Calculated properties

Compound, Space group, Theory, Result
Mg7Ag, "I4/mmm, No. 139", r²SCAN, Ag-site V_zz 0.55 ×10²¹ V/m²; quadrupole asymmetry parameter for silver 0.00
Sr2NiRh3Sn4, "P-4m2, No. 115", r²SCAN, Sr-site V_zz 1.62 ×10²¹ V/m²; quadrupole asymmetry parameter for strontium 0.32; absolute value of eQV_zz/h at the strontium nucleus 11.9 MHz; highest ν_NQR(Sr) 1.97 MHz; Ni-site V_zz 0.75 ×10²¹ V/m²; quadrupole asymmetry parameter for nickel 0.00
Mg8IrGa2, "C2/m, No. 12", r²SCAN, Ga-site V_zz 3.86 ×10²¹ V/m²; quadrupole asymmetry parameter for gallium 0.76; absolute value of eQV_zz/h at the gallium nucleus 16.0 MHz; highest ν_NQR(Ga) 8.71 MHz
KBaPO4, "Pnma, No. 62", r²SCAN, K-site V_zz 1.25 ×10²¹ V/m²; quadrupole asymmetry parameter for potassium 0.70; absolute value of eQV_zz/h at the potassium nucleus 1.83 MHz; highest ν_NQR(K) 0.987 MHz; Ba-site V_zz -7.07 ×10²¹ V/m²; quadrupole asymmetry parameter for barium 0.73
Sc5GeBi2, "Pnma, No. 62", r²SCAN, Ge-site V_zz 4.24 ×10²¹ V/m²; quadrupole asymmetry parameter for germanium 0.12; absolute value of eQV_zz/h at the germanium nucleus 20.1 MHz; highest ν_NQR(Ge) 3.34 MHz; Bi-site V_zz -11.0 ×10²¹ V/m²; quadrupole asymmetry parameter for bismuth 0.91
Sc6As3SeS2, "C2/m, No. 12", r²SCAN, Se-site V_zz 1.55 ×10²¹ V/m²; quadrupole asymmetry parameter for selenium 0.91; S-site V_zz -0.69 ×10²¹ V/m²; quadrupole asymmetry parameter for sulfur 0.52; absolute value of eQV_zz/h at the sulfur nucleus 1.16 MHz; highest ν_NQR(S) 0.604 MHz
Sr4AgAuN2, "Amm2, No. 38", r²SCAN, Ag-site V_zz 4.54 ×10²¹ V/m²; quadrupole asymmetry parameter for silver 0.84
EuCu4Ga, "Cmmm, No. 65", r²SCAN, Eu-site V_zz 8.41 ×10²¹ V/m²; quadrupole asymmetry parameter for europium 0.29; absolute value of eQV_zz/h at the europium nucleus 184 MHz; highest ν_NQR(Eu) 54.2 MHz; Ga-site V_zz -1.68 ×10²¹ V/m²; quadrupole asymmetry parameter for gallium 0.77
LaNiPuO6, "P-31c, No. 163", r²SCAN+U, La-site V_zz -11.1 ×10²¹ V/m²; quadrupole asymmetry parameter for lanthanum 0.00; absolute value of eQV_zz/h at the lanthanum nucleus 55.5 MHz; highest ν_NQR(La) 11.9 MHz; Ni-site V_zz -0.63 ×10²¹ V/m²; quadrupole asymmetry parameter for nickel 0.00
La4As3Se, "P2/c, No. 13", r²SCAN+rVV10, Se-site V_zz 0.60 ×10²¹ V/m²; quadrupole asymmetry parameter for selenium 0.51
AuNb2Te4, C2/m, r²SCAN+rVV10, Nb-site V_zz -4.51 ×10²¹ V/m²; quadrupole asymmetry parameter for niobium 0.23; absolute value of eQV_zz/h at the niobium nucleus 34.9 MHz; highest ν_NQR(Nb) 5.79 MHz
NaEuAg2In4, "Amm2, No. 38", r²SCAN, Na-site V_zz 0.37 ×10²¹ V/m²; quadrupole asymmetry parameter for sodium 0.48; absolute value of eQV_zz/h at the sodium nucleus 0.928 MHz; highest ν_NQR(Na) 0.481 MHz; Eu-site V_zz 7.12 ×10²¹ V/m²; quadrupole asymmetry parameter for europium 0.14
C10H8Br4CdN2, "P21/c, No. 14", r²SCAN+rVV10, N-site V_zz -7.04 ×10²¹ V/m²; quadrupole asymmetry parameter for nitrogen 0.22; absolute value of eQV_zz/h at the nitrogen nucleus 3.48 MHz; highest ν_NQR(N) 2.80 MHz; Cd-site V_zz -5.91 ×10²¹ V/m²; quadrupole asymmetry parameter for cadmium 0.27
CrFeAl, I4mm, r²SCAN, Cr-site V_zz -2.11 ×10²¹ V/m²; quadrupole asymmetry parameter for chromium 0.60; absolute value of eQV_zz/h at the chromium nucleus 7.65 MHz; highest ν_NQR(Cr) 4.05 MHz; Fe-site V_zz -3.58 ×10²¹ V/m²; quadrupole asymmetry parameter for iron 0.45
Cu8Al, I4/mmm, r²SCAN, Al-site V_zz 0.21 ×10²¹ V/m²; quadrupole asymmetry parameter for aluminum 0.00; absolute value of eQV_zz/h at the aluminum nucleus 0.748 MHz; highest ν_NQR(Al) 0.224 MHz
NaMg2(SO3)2(OH)·H2O, "P-1, No. 2", r²SCAN+rVV10, Na-site V_zz -1.18 ×10²¹ V/m²; quadrupole asymmetry parameter for sodium 0.23; absolute value of eQV_zz/h at the sodium nucleus 2.96 MHz; highest ν_NQR(Na) 1.49 MHz
ErBi2O4I, P4/mmm, r²SCAN, Bi-site V_zz -21.7 ×10²¹ V/m²; quadrupole asymmetry parameter for bismuth 0.00; absolute value of eQV_zz/h at the bismuth nucleus 222 MHz; highest ν_NQR(Bi) 36.9 MHz; O-site V_zz 6.32 ×10²¹ V/m²; quadrupole asymmetry parameter for oxygen 0.82
Ba4N2IBr, "R-3m, No. 166", r²SCAN+rVV10, N-site V_zz 0.87 ×10²¹ V/m²; quadrupole asymmetry parameter for nitrogen 0.00; absolute value of eQV_zz/h at the nitrogen nucleus 0.432 MHz; highest ν_NQR(N) 0.324 MHz; I-site V_zz 14.3 ×10²¹ V/m²; quadrupole asymmetry parameter for iodine 0.00
Ag7Te2Se2, Cm, r²SCAN, Te-site V_zz -6.49 ×10²¹ V/m²; quadrupole asymmetry parameter for tellurium 0.69
ZnMnInS4, "Imma, No. 74", r²SCAN, Zn-site V_zz -1.31 ×10²¹ V/m²; quadrupole asymmetry parameter for zinc 0.52; absolute value of eQV_zz/h at the zinc nucleus 3.86 MHz; highest ν_NQR(Zn) 1.11 MHz; Mn-site V_zz 1.03 ×10²¹ V/m²; quadrupole asymmetry parameter for manganese 0.22
NaAgGeF6, "P-31c, No. 163", r²SCAN, Ge-site V_zz 0.82 ×10²¹ V/m²; quadrupole asymmetry parameter for germanium 0.00; absolute value of eQV_zz/h at the germanium nucleus 3.89 MHz; highest ν_NQR(Ge) 0.649 MHz; F-site V_zz 13.7 ×10²¹ V/m²; quadrupole asymmetry parameter for fluorine 0.19
Ti2InGa, "P4/mmm, No. 123", r²SCAN, Ti-site V_zz 3.51 ×10²¹ V/m²; quadrupole asymmetry parameter for titanium 0.33; absolute value of eQV_zz/h at the titanium nucleus 20.9 MHz; highest ν_NQR(Ti) 4.44 MHz; In-site V_zz -14.5 ×10²¹ V/m²; quadrupole asymmetry parameter for indium 0.00
Ta2PdS5, "Cmcm, No. 63", r²SCAN+rVV10, Ta-site V_zz 7.00 ×10²¹ V/m²; quadrupole asymmetry parameter for tantalum 0.86; absolute value of eQV_zz/h at the tantalum nucleus 537 MHz; highest ν_NQR(Ta) 106 MHz
Ra3Rh(CN)3, "P63/m, No. 176", r²SCAN, Ra-site V_zz 23.0 ×10²¹ V/m²; quadrupole asymmetry parameter for radium 0.39; Rh-site V_zz 8.38 ×10²¹ V/m²; quadrupole asymmetry parameter for rhodium 0.00; C-site V_zz -5.40 ×10²¹ V/m²; quadrupole asymmetry parameter for carbon 0.15
SrRh4B4, "P42/n, No. 86", r²SCAN, B-site V_zz 1.32 ×10²¹ V/m²; quadrupole asymmetry parameter for boron 0.67; absolute value of eQV_zz/h at the boron nucleus 1.29 MHz; highest ν_NQR(B) 0.694 MHz
Mo4Rh5Zn, P4/mmm, r²SCAN, Zn-site V_zz 0.01 ×10²¹ V/m²
YNiIrGe2, "P4/nmm, No. 129", r²SCAN, Y-site V_zz -0.54 ×10²¹ V/m²; quadrupole asymmetry parameter for yttrium 0.00; Ni-site V_zz -1.71 ×10²¹ V/m²; quadrupole asymmetry parameter for nickel 0.00; absolute value of eQV_zz/h at the nickel nucleus 6.70 MHz; highest ν_NQR(Ni) 3.35 MHz
LiMg4V3O12, "I-42d, No. 122", r²SCAN, Li-site V_zz 0.086 ×10²¹ V/m²; quadrupole asymmetry parameter for lithium 0.00; absolute value of eQV_zz/h at the lithium nucleus 0.084 MHz; highest ν_NQR(Li) 0.042 MHz
Ti5TaNb2, Cm, r²SCAN, Ta-site V_zz 14.3 ×10²¹ V/m²; quadrupole asymmetry parameter for tantalum 0.61; absolute value of eQV_zz/h at the tantalum nucleus 1100 MHz; highest ν_NQR(Ta) 226 MHz
SrPt3Al2, "P6/mmm, No. 191", r²SCAN, Sr-site V_zz 2.74 ×10²¹ V/m²; quadrupole asymmetry parameter for strontium 0.00; absolute value of eQV_zz/h at the strontium nucleus 20.2 MHz; highest ν_NQR(Sr) 3.37 MHz; Al-site V_zz -2.23 ×10²¹ V/m²; quadrupole asymmetry parameter for aluminum 0.00
Ni9SiSb2, P4/mmm, r²SCAN, Si-site V_zz -0.64 ×10²¹ V/m²; quadrupole asymmetry parameter for silicon 0.00; Sb-site V_zz 2.71 ×10²¹ V/m²; quadrupole asymmetry parameter for antimony 0.00; absolute value of eQV_zz/h at the antimony nucleus 35.6 MHz; highest ν_NQR(Sb) 10.7 MHz
YbRu3B2, "P6/mmm, No. 191", r²SCAN, Ru-site V_zz 6.79 ×10²¹ V/m²; quadrupole asymmetry parameter for ruthenium 0.93; absolute value of eQV_zz/h at the ruthenium nucleus 75.6 MHz; highest ν_NQR(Ru) 20.2 MHz; B-site V_zz -0.16 ×10²¹ V/m²; quadrupole asymmetry parameter for boron 0.00